hexagonal barium palladium arsenide BaPdAs [P-6m2]
functional: r2SCAN
ΔH_f: -1.08 eV atom⁻¹

monoclinic hafnium titanium oxide HfTi2O6 [Cm]
functional: PBEsol
ΔH_f: -3.18 eV atom⁻¹

tetragonal La2AgAl7 intermetallic [P4mm]
functional: PET-OMAD-S (machine-learned potential)
ΔH_f: -0.33 eV atom⁻¹

monoclinic NbTa2W3 intermetallic [P2/m]
functional: PBEsol
ΔH_f: -0.06 eV atom⁻¹

trigonal hafnium niobium vanadium nitride HfNbV2N4 [P3m1]
functional: vdW-DF3-opt1
remark: doubtful: it includes the strain energy of another functional's geometry
ΔH_f: -1.42 eV atom⁻¹

IrAl5 [Pmmm]
functional: HSE06
ΔH_f: -0.37 eV atom⁻¹

orthorhombic Zr5Al intermetallic [Cmmm]
functional: PET-MAD-S 1.6 (machine-learned potential)
ΔH_f: -0.18 eV atom⁻¹

tetragonal AgGa3 intermetallic [P4/mmm]
functional: HSE06
ΔH_f: 0.04 eV atom⁻¹

rhombohedral CsRbHCl [R3m]
functional: LDA
ΔH_f: -1.35 eV atom⁻¹

ScGa2N3 [Imm2]
functional: PBEsol
ΔH_f: -0.92 eV atom⁻¹

rhombohedral scandium oxide Sc3O [R-3c]
functional: r2SCAN
ΔH_f: -1.59 eV atom⁻¹

monoclinic Nb4AsP3 [Cm]
functional: PET-OMat-S (machine-learned potential)
ΔH_f: -0.90 eV atom⁻¹